4H-silicon carbide in P6₃mc, #186, magnesium on the silicon site next to a native carbon interstitial (Mg_Si–Cᵢ), 4H polytype, charge -1, spin 1/2, on the quasi-cubic site of Si, about Cs symmetry, nucleus: Si with 4 C at 1.82 to 1.91 Å, 3.28 Å from the atom with the most spin, mean of 2 alike; HSE (remark: rough, as it's sensitive to the k-mesh; the isotropic part lacks core polarization); smallest-magnitude principal value of the ²⁹Si hyperfine tensor -11.0 MHz; intermediate-magnitude principal value of the ²⁹Si hyperfine tensor -11.2 MHz; ²⁹Si A-tensor eigenvalue of greatest magnitude -11.5 MHz